Calculated properties

When ZnGePSb (space group Cc) is calculated with HSE06, the highest zone-centre vibration of the computed cell is 369.4 cm⁻¹.

When SnPb₄STe₄ (space group R3̄m) is calculated with PET-OMAD-S (machine-learned potential) (remark: without LO-TO splitting), the highest zone-center phonon is 182 cm⁻¹.

When Pt2Cu3Ag3 (space group Fmmm) is calculated with HSE06, the density of states within about 0.4 eV of the Fermi level is 0.225 states/eV per atom and the highest zone-centre vibration of the computed cell is 230.8 cm⁻¹.

We ran PBEsol on K2PdH6 (space group Fm-3m) and found that its electron effective mass is 0.58 electron masses.

We ran GAM on Ta2GaC MAX phase (space group P63/mmc) and found that its formation energy is -0.4 eV per atom.

When In₂Ni₃PdZr₂ (space group P4̄m2) is calculated with r2SCAN, the volume is 16 Å³ per atom.

We ran r2SCAN on Co₂W (space group Cmcm) and found that its lowest optical phonon at the zone centre (negative if imaginary) is 112.9 cm⁻¹.

We ran r2SCAN on Sn₂Si₃C₄Ge (space group R3m) (pressurized to 3 GPa) and found that its lattice constant a is 3.393 Å, its lattice constant c is 42.75 Å, its density is 5.171 g/cm³, its mean distance to the nearest neighbour is 1.998 Å, its shortest distance from Sn to its first shell of neighbours is 2.117 Å and its longest distance from Sn to its first shell of neighbours is 2.209 Å.

When AuRb₂H (space group R3̄m) is calculated with r2SCAN (remark: doubtful), the electron effective mass is 0.38 electron masses.

When Al₂GaScN₄ (space group P4mm) is calculated with PET-MAD-S 1.6 (machine-learned potential), the shear modulus (Hill average) is 171.1 GPa, the Young's modulus (Hill average) is 411.8 GPa, the elastic constant C11 is 507.2 GPa, the elastic constant C12 is 47.08 GPa, the elastic constant C13 is 149.9 GPa and the elastic constant C33 is 375.3 GPa.

When GaAl₃SiO₈ (space group Cm) is calculated with LDA (remark: doubtful: it includes the strain energy of another functional's geometry), the energy of mixing from Al4SiO8 and Ga4SiO8 in the C2/m structure is 12.91 meV/atom.

We ran r2SCAN on SnMn₂Se₄ (space group P2/m) and found that its mean distance from the Se site to its first shell of neighbours is 2.717 Å.

We ran PBEsol on LuSbO₄ (space group P2₁/c) and found that its lowest optical phonon at the zone centre (negative if imaginary) is 70.00 cm⁻¹, its mean electronic relative permittivity is 4.482 and its long-wavelength refractive index (mean over directions) is 2.117.

We ran LDA on Hg₃CdTe₄ (space group Amm2) (remark: without LO-TO splitting) and found that its highest zone-center phonon is 153 cm⁻¹.

When Pd2InAl (space group P4/mmm) is calculated with MACE-MPA-0 (machine-learned potential), the shear modulus (Hill average) is 34.33 GPa, the Young's modulus (Hill average) is 94.02 GPa, the elastic constant C11 is 154.6 GPa, the elastic constant C12 is 106.8 GPa, the elastic constant C13 is 102.3 GPa and the elastic constant C33 is 149.4 GPa.

We ran HSE06 on Ga₄In₂PAs₅ (space group Pmm2) and found that its longest distance from Ga to its first shell of neighbours is 2.478 Å.